{"formula": "TiV47Ga15BC16", "sg": "P1, No. 1", "xc": "DFT-r2SCAN", "elastic modulus [GPa]": 247}
{"formula": "Cu3S2", "sg": "R-3m", "xc": "DFT-r2SCAN", "elastic modulus [GPa]": 62}
{"formula": "AgCuMgSiTe4", "sg": "Pc, No. 7", "xc": "r²SCAN+rVV10", "elastic modulus [GPa]": 46}
{"formula": "Sr8Ca8Y7Ru8O45(BO3)", "sg": "P1, No. 1", "xc": "DFT-r2SCAN", "elastic modulus [GPa]": 173}
{"formula": "GdAl23GeSi5O48", "sg": "Pm, No. 6", "xc": "DFT-r2SCAN", "elastic modulus [GPa]": 278}
{"formula": "TiV2MoO10", "sg": "P21, No. 4", "xc": "r²SCAN+U", "elastic modulus [GPa]": 87}
{"formula": "Cs8Hf2Zr2Ti11GeO35Te", "sg": "P1, No. 1", "xc": "DFT-r2SCAN", "elastic modulus [GPa]": 66}
{"formula": "CsTaMoSe2S2", "sg": "Pmm2, No. 25", "xc": "r²SCAN+rVV10", "elastic modulus [GPa]": 68}
{"formula": "Ba4AgMo5O20", "sg": "P-1, No. 2", "xc": "r²SCAN+U", "elastic modulus [GPa]": 55}
{"formula": "Ba4La2Fe3GaO12F2", "sg": "Pmma, No. 51", "xc": "r²SCAN+U", "elastic modulus [GPa]": 153}
{"formula": "RbKHfO2(O2)", "sg": "P21/c, No. 14", "xc": "DFT-r2SCAN", "elastic modulus [GPa]": 48}